We ran DFT (LDA) on a 2D slab of BiSbS3 and found that its hole eff. mass (directional harmonic avg.) is 1.128 m_0. We ran DFT (LDA) on Si3GeO8 (space group Pmmm, no. 47) (uniaxial strain ∥ [100]: +0.5%) and found that its hole eff. mass (directional harmonic avg.) is 1.253 m_0. When In2Al3BN6 (space group Cm, no. 8) (in the unit cell of Ga2Al3BN6) is calculated with DFT (LDA) (remark: doubtful), the hole eff. mass (directional harmonic avg.) is 1.207 m_0. We ran DFT (PBEsol) on YAl3O6 (space group C2/m, no. 12) (remark: doubtful) and found that its hole eff. mass (directional harmonic avg.) is 1.797 m_0. When GeSi5N8 (space group I-4) (+1.5% biaxial strain in the (100) plane) is calculated with GFN1-xTB (tight binding) (remark: doubtful), the hole eff. mass (directional harmonic avg.) is 2.541 m_0. When Sc2BiAlO6 (space group P-6m2, no. 187) is calculated with DFT (r2SCAN), the hole eff. mass (directional harmonic avg.) is 0.896 m_0. We ran mBJ on Cu2InAlO4 (space group C2/m, no. 12) (remark: doubtful) and found that its hole eff. mass (directional harmonic avg.) is 3.784 m_0. We ran GFN1-xTB (tight binding) on β-Si3N4 (under biaxial strain of -2% in the (0001) plane) and found that its hole eff. mass (directional harmonic avg.) is 1.618 m_0, its strain-induced change in total energy is 11.79 meV per atom and its direction-averaged in-plane stress σip (positive for tension) is -8.465 GPa.